Calculated properties

1. amorphous SiO2 bearing 4.1 OH groups per square nanometer, C atom (in a molecule with no bond to the surface; bonded to 3 H and C; C-C 1.52 Å) of intact adsorbed (2,4-dimethylpentadienyl)(ethylcyclopentadienyl)ruthenium, coverage 0.69 per nm²: r²SCAN ΔSCF on r²SCAN+rVV10 geometries (remark: not checked against measurements; one small patch, and a learned potential made the glass; the surface is metastable, as it has a lower form) core-level C 1s binding-energy shift (relative to C bonded to 3 H and C in gaseous Ru(EtCp)(dmpd), 1.52 Å from its heavy neighbour) -0.40 eV, initial-state part of the C 1s shift (relative to C bonded to 3 H and C in gaseous Ru(EtCp)(dmpd), 1.52 Å from its heavy neighbour) 0.29 eV, final-state (screening) part of the C 1s shift (relative to C bonded to 3 H and C in gaseous Ru(EtCp)(dmpd), 1.52 Å from its heavy neighbour) -0.69 eV
2. hydroxylated monoclinic HfO2(-111), with 2.3 terminal OH and 2.3 bridging OH per nm², C atom (bonded to 3 H and N; one of 6 alike) of intact adsorbed SiH(NMe2)3, coverage 0.76 per nm²: r²SCAN ΔSCF on r²SCAN+rVV10 geometries (remark: not checked against measurements) ΔBE(C 1s) vs. C bonded to 3 H and N in SiH(NMe2)3(g) -0.61 eV, C 1s core-electron binding-energy shift excluding final-state relaxation, relative to C coordinated by 3 H and N in gas-phase SiH(NMe₂)₃ 0.69 eV, final-state (screening) part of the C 1s shift (relative to C bonded to 3 H and N in gaseous SiH(NMe2)3) -1.30 eV
3. adsorbate-free Ru(0001), C atom (in C4H4S; bonded to H and C, and to 3 Ru of the surface) of reacted thiophene (rearranged), coverage 0.99 per nm²: PBEsol ΔSCF on r²SCAN+rVV10 geometries (remark: not checked against measurements; other products may be lower) core-level C 1s binding-energy shift (relative to C bonded to H, C and S in gaseous thiophene, after adding the adsorbate-free surface's work function) -1.31 eV
4. hydroxylated alpha-phase Al2O3 (0001) with 15.3 × 10¹⁴ bridging OH groups per cm², C atom (in C3H8AlO2; bonded to 3 H and C; one of 2 alike) of the adsorbed product of the step O-AlMe(OiPr)* + H2O → O-Al(OH)(OiPr)* + CH4 (earlier: AlMe2(OiPr) monomer binds at O-H and loses Me as CH4), coverage 0.73 per nm²: HSE06 ΔSCF on r²SCAN+rVV10 geometries (remark: not checked against measurements; the product may have lower forms) C 1s ΔBE relative to C bound to 3 H and C in gas-phase DMAI -1.26 eV